{"formula": "Ge(100)-(2×1):Cl (one Cl on each dimer atom) with 4.7 Cl per nm² replaced by F", "case": "reaction Cl(surface) + HF(g) → F(surface) + HCl(g), surface area of 1.28 nm² per cell", "xc": "rev-vdW-DF2//r2SCAN+rVV10", "remark": "r2SCAN+rVV10 missed its lab check on metals", "mean energy change of the reaction on going from zero to this coverage [eV]": 0.37, "avg. reaction energy, initial coverage 3.1 nm⁻², final coverage as stated [eV]": 0.36}
{"formula": "bare Ir(100) following oxygen adsorption, 20.4 × 10¹⁴ cm⁻² O added", "case": "reaction O(g) → O(surface), surface area of 1.18 nm² per cell", "xc": "rev-vdW-DF2//r2SCAN+rVV10", "remark": "r2SCAN+rVV10 missed its lab check; a rebuilt layer, which a real surface needn't reach; r2SCAN+rVV10's magnetism here may be an artefact; this coverage is unstable against its neighbours, or a lower structure was missed", "mean energy change of the reaction on going from zero to this coverage [eV]": -4.42}
{"formula": "GaN(10-10) with one OH on each top Ga and one H on each top N, after adsorption of 1.0 HF per nm²", "case": "reaction HF(g) → HF(surface, split or whole), surface area of 0.99 nm² per cell", "xc": "HSE06//r2SCAN+rVV10", "remark": "not checked against measurements; a rebuilt layer, which a real surface needn't reach", "mean energy change of the reaction on going from zero to this coverage [eV]": -0.98}
{"formula": "initially clean anatase TiO2(101) after adsorption of 7.8 HCl/nm²", "case": "reaction HCl(g) → HCl(surface, split or whole), surface area of 1.16 nm² per cell", "xc": "RPBE//r2SCAN+rVV10", "remark": "not checked against measurements; a rebuilt layer, which a real surface needn't reach", "mean energy change of the reaction on going from zero to this coverage [eV]": -0.32, "avg. reaction energy, initial coverage 5.2 nm⁻², final coverage as stated [eV]": 0.03}
{"formula": "bare m-ZrO2(001) + 5.6 HF(ads)/nm² in a rearranged geometry", "case": "reaction HF(g) → HF(surface, split or whole), surface area of 1.07 nm² per cell", "xc": "HSE06//r2SCAN+rVV10", "remark": "not checked against measurements; a rebuilt layer, which a real surface needn't reach", "mean energy change of the reaction on going from zero to this coverage [eV]": -1.82, "avg. reaction energy, initial coverage 2.8 nm⁻², final coverage as stated [eV]": -1.55}
{"formula": "initially bare rutile SnO2(110), after adsorbing 6.2 H per nm²", "case": "reaction 1/2 H2(g) → H(surface), 1.29 nm² cell", "xc": "RPBE//r2SCAN+rVV10", "remark": "not checked against measurements; a rebuilt layer, which a real surface needn't reach; electrons probably enter the slab's conduction band, so it's sensitive to the cell and method; sensitive to the slab's thickness", "mean energy change of the reaction on going from zero to this coverage [eV]": -0.74, "avg. reaction energy, initial coverage 4.7 nm⁻², final coverage as stated [eV]": -0.66}
{"formula": "4H-SiC(0001), with one H on each top Si atom, after replacing 6.1 H per nm² by I", "case": "reaction H(surface) + HI(g) → I(surface) + H2(g), 0.98 nm² cell", "xc": "HSE06//r2SCAN+rVV10", "remark": "r2SCAN+rVV10 missed its lab check on metals; on the hexagonally stacked one of this polytype's two terraces", "mean energy change of the reaction on going from zero to this coverage [eV]": -0.12, "avg. reaction energy, initial coverage 3.1 nm⁻², final coverage as stated [eV]": 0.31}
{"formula": "Si(111)(2×2) + 7.8 Cl/nm², adsorbed on the bare adatom–rest-atom surface", "case": "reaction HCl(g) → Cl(surface) + 1/2 H2(g), surface area of 1.53 nm² per cell", "xc": "rev-vdW-DF2//r2SCAN+rVV10", "remark": "r2SCAN+rVV10 missed its lab check on metals; a rebuilt layer, which a real surface needn't reach", "mean energy change of the reaction on going from zero to this coverage [eV]": -1.64}
{"formula": "bare Rh(100) following nitrogen adsorption, 7.0 × 10¹⁴ cm⁻² N added", "case": "reaction 1/2 N2(g) → N(surface), surface area of 1.15 nm² per cell", "xc": "RPBE//r2SCAN+rVV10", "remark": "r2SCAN+rVV10 missed its lab check; r2SCAN+rVV10's magnetism here may be an artefact", "mean energy change of the reaction on going from zero to this coverage [eV]": -0.08, "avg. reaction energy, initial coverage 3.5 nm⁻², final coverage as stated [eV]": -0.02}
{"formula": "bare Nb(110) following sulfur adsorption, 3.3 × 10¹⁴ cm⁻² S added", "case": "reaction 1/2 S2(g) → S(surface), surface area of 0.92 nm² per cell", "xc": "r2SCAN+rVV10", "remark": "this method missed its lab check", "mean energy change of the reaction on going from zero to this coverage [eV]": -4.44, "avg. reaction energy, initial coverage 1.1 nm⁻², final coverage as stated [eV]": -4.45}
{"formula": "AlN(10-10), with one F on each top Al and one H on each top N, after replacing 3.2 N per nm² by 3 F each", "case": "reaction N(surface) + 3 HF(g) → 3 F(surface) + NH3(g), 0.93 nm² cell", "xc": "HSE06//r2SCAN+rVV10", "remark": "not checked against measurements; a rebuilt layer, which a real surface needn't reach", "mean energy change of the reaction on going from zero to this coverage [eV]": -2.71}
{"formula": "GaAs (110) surface, bare before adsorption, with 4.4 × 10¹⁴ F atoms/cm² adsorbed", "case": "reaction 1/2 F2(g) → F(surface), surface area of 1.35 nm² per cell", "xc": "HSE06//r2SCAN+rVV10", "remark": "r2SCAN+rVV10 missed its lab check on metals; a rebuilt layer, which a real surface needn't reach", "mean energy change of the reaction on going from zero to this coverage [eV]": -3.36, "avg. reaction energy, initial coverage 3.0 nm⁻², final coverage as stated [eV]": -3.11}
{"formula": "diamond(100)-(2×1), with one H on each dimer atom, after replacing 7.9 H per nm² by Cl", "case": "reaction H(surface) + HCl(g) → Cl(surface) + H2(g), surface area of 1.01 nm² per cell", "xc": "HSE06//r2SCAN+rVV10", "remark": "r2SCAN+rVV10 missed its lab check on metals", "mean energy change of the reaction on going from zero to this coverage [eV]": 1.04, "avg. reaction energy, initial coverage 4.0 nm⁻², final coverage as stated [eV]": 1.19}
{"formula": "hydroxylated bixbyite Y2O3(111), with 3.1 bridging OH per nm², after adsorbing 2.1 HCl per nm²", "case": "reaction HCl(g) → HCl(surface, split or whole), 1.94 nm² cell", "xc": "HSE06//r2SCAN+rVV10", "remark": "not checked against measurements; a rebuilt layer, which a real surface needn't reach", "mean energy change of the reaction on going from zero to this coverage [eV]": -2.27, "avg. reaction energy, initial coverage 1.0 nm⁻², final coverage as stated [eV]": -2.10}
{"formula": "initially clean rutile GeO2(110) with 1.9 O atoms per nm² each replaced by 2 F atoms", "case": "reaction O(surface) + F2(g) → 2 F(surface) + 1/2 O2(g), surface area of 1.07 nm² per cell", "xc": "HSE06//r2SCAN+rVV10", "remark": "not checked against measurements; sensitive to the slab's thickness", "mean energy change of the reaction on going from zero to this coverage [eV]": -4.59}
{"formula": "H-adsorbed β-Si3N4(10-10) (6.0 atoms/nm² added to the pristine surface)", "case": "reaction H(g) → H(surface), surface area of 1.32 nm² per cell", "xc": "HSE06//r2SCAN+rVV10", "remark": "not checked against measurements; a rebuilt layer, which a real surface needn't reach", "mean energy change of the reaction on going from zero to this coverage [eV]": -3.93}